First-principles data

Measurements on bulk YB4 (tetragonal, P4/mbm) find a band gap of 0 eV (a metal, no gap). Within HSE12s, a (101)-oriented tetragonal YB4 surface (P4/mbm, no. 127) (5.2 Å slab) is found to have a calculated E_gap of 0.0 eV.

monoclinic Ca3MgTi4O12 (Pm, no. 6) was studied in DFT (r2SCAN), where its average volume per atom equals 11 Å³ per atom.

monoclinic ordered Cs0.5Rb0.5HBrCl (C2, no. 5) was studied in SCAN+rVV10, where its energy relative to the composition-weighted average of CsRbH2Cl4 and CsRbH2Br4 in their I422 forms equals -6.692 meV atom⁻¹.

a (010)-oriented orthorhombic ordered Rb0.6Li0.4I surface (Immm, no. 71) (9.1 Å slab) was studied in hybrid DFT (HSE06), where its calculated direct gap E_g,dir equals 4.115 eV.

Within SOGGA, rhombohedral ordered Cd0.6Hg0.2Zn0.2S (R3m, no. 160) is found to have a harmonic mean of the directional hole effective masses of 0.234 m0.

trigonal MgCd4ZnTe6 (P3m1, no. 156) was studied in MACE-MPA-0 (machine-learned potential), where its formation enthalpy equals -0.6 eV per atom.

triclinic Se3S5 (P1, no. 1) was studied in HSE06+D3(BJ) (remark: doubtful: it includes the strain energy of another functional's geometry), where its formation enthalpy equals 0.0 eV per atom.

a (010)-oriented orthorhombic V3WRu2 surface (Cmmm, no. 65) (12.7 Å slab) was studied in DFT (r2SCAN), where its work function Φ equals 4.8 eV.

Substitutional S on the Se site (S_Se) (site 4 of 5) in triclinic Hf3V2Se10 (P-1, no. 2) (site fraction 1/20) was studied in hybrid DFT (HSE06) (remark: doubtful: the cells may differ in a second way, such as a distortion that only some of them made, so their differences needn't come from the stated change), where its M_tot per cell equals 5.209 Bohr magnetons and its highest spin moment of any atom equals 1.696 Bohr magnetons.

Within OFR2, a neutral Nb-on-Fe antisite in NbFeCo4 (F-43m) (24-atom cell) is found to have a density of states within about 0.4 eV of the Fermi energy of 1.321 states/eV per atom, a spin polarization near the Fermi level of -41.78 %, a M_tot per cell of 20.95 Bohr magnetons and a highest spin moment of any atom of 2.621 Bohr magnetons.

Within DFT (LDA), substitutional S on the P site (S_P) in cubic In3P2O8 (I-43d, no. 220) (site fraction 1/8) (remark: doubtful: it includes the strain energy of another functional's geometry) is found to have a substitution energy E_sub of 5.4 eV.

Within DFT (PBEsol), a (001) surface slab of NiPt (thickness ~8 Å, Co replacing the outermost Ni atoms) is found to have a density of states within about 0.2 eV of the Fermi energy of 1.554 states/eV per atom, a spin polarization near the Fermi level of -63.94 % and a highest spin moment of any atom of 2.074 Bohr magnetons.